Calculated properties

Within HSEsol, Zr₂In (I4/mmm) is found to have a calculated band gap of 0.00 eV. Ga5AlP2As4 (R3) (+2.4% uniaxial strain along [1-100]) was studied in HSE06 hybrid DFT, where its lowest optical phonon at the zone centre (negative if imaginary) equals 68.26 cm⁻¹. Within optB88-vdW+U, CaZnO₂ (P4/mmm) is found to have a density of states within about 0.2 eV of the Fermi level of 0.025 states/eV per atom. Mg₂BeHgZn₂Te₆ (C2) (shear strain of +4.5% between the [100] and [010] directions) was studied in r2SCAN meta-GGA, where its static permittivity equals 10.7. Within PBEsol+DMFT, Ta₃FeRh₂ (P4/mmm) (same cell size and shape as Hf₃FeRh₂) is found to have a largest lasting moment of a d shell in the paramagnet of 1.297 μB, a largest instantaneous moment of a d shell of 2.052 μB and a mass enhancement of the quasiparticles of 1.942. Within PET-OMat-S (machine-learned potential), D022 NbPd₃ (I4/mmm) (-1.5% (110) biaxial strain) is found to have an energy relative to the unstrained cell of 7.452 meV/atom and a mean in-plane stress, positive in tension of -5.170 GPa. Sn₂OFBr (Cmme) (shear strain of +5.4% between the [010] and [001] directions) was studied in HSE06 hybrid DFT, where its calculated smallest direct gap equals 2.685 eV. ScBiSb₂Se₂Te₄ (Pm) was studied in rVV10, where its calculated smallest direct gap equals 0.613 eV. CdZn₂S₃ (Cc) was studied in HISS, where its calculated band gap equals 3.33 eV. AgGeSiP₃ (Cm) was studied in r2SCAN meta-GGA, where its lowest optical phonon at the zone centre (negative if imaginary) equals 45.22 cm⁻¹, its mean lattice thermal conductivity at 300 K equals 11.26 W/(m K) and its mean lattice thermal conductivity at 300 K with a single isotope of each element equals 11.49 W/(m K). Within PET-OMat-S (machine-learned potential), YOs₂P₂ (I4/mmm) (remark: without LO-TO splitting) is found to have a top optical phonon of 435 cm-1. AuAsS₂ (P1̄) was studied in r2SCAN meta-GGA, where its static permittivity equals 25.5. Within N12, BeZn₃S₄ (P4̄3m) is found to have a mean electron mass of 0.25 m_e. ordered In₀.₂₅Al₀.₇₅N (P3m1) was studied in r2SCAN meta-GGA, where its lattice constant a equals 3.203 Å, its lattice constant c equals 10.46 Å, its density equals 4.497 g/cm³, its mean distance to the nearest neighbour equals 1.909 Å, its shortest distance from In to its first shell of neighbours equals 2.068 Å and its longest distance from In to its first shell of neighbours equals 2.194 Å. Within DFT (PBEsol), Au₄Ni₃ (I4/mmm) (remark: without LO-TO splitting) is found to have a top optical phonon of 243 cm-1. ordered ZnS₀.₆Te₀.₄ (R3m) was studied in GAM, where its mean electron mass equals 0.13 m_e. Within HISS, LaFe₂SiP (I4mm) is found to have a lowest optical phonon at the zone centre (negative if imaginary) of 151.5 cm⁻¹. copper selenophosphate (P4̄3m) ((001) biaxial strain, ε∥ = +1%, ε⊥ = 0) was studied in DFT (PBEsol), where its lowest optical phonon at the zone centre (negative if imaginary) equals 60.32 cm⁻¹. Cu3Au-type Ni₃In was studied in HSE06 hybrid DFT, where its volume equals 12.9 Å³/atom. Within r2SCAN meta-GGA, BaCu₂Sn (R3̄m) is found to have a density of 6.402 g/cm³, a mean distance to the nearest neighbour of 2.764 Å, a lattice constant a of 4.504 Å, a lattice constant c of 16.97 Å and a mean distance from the Cu site to its 10 nearest neighbours of 2.991 Å. Ag2GeSe2Te (Cmc21) was studied in HSE06 hybrid DFT, where its calculated band gap equals 0.92 eV. Li2ZnI4 (Cmmm) was studied in DFT (PBEsol) (remark: doubtful: two programs disagree under PBEsol; without LO-TO splitting), where its top optical phonon equals 290 cm-1. Within r2SCAN meta-GGA, BaCdSn (P6₃/mmc) is found to have a volume of 34.4 Å³/atom. Within r2SCAN meta-GGA, Ga₇P₂As₃Sb₂ (R3m) (remark: doubtful) is found to have a lattice thermal conductivity along the c axis at 300 K of 13.13 W/(m K).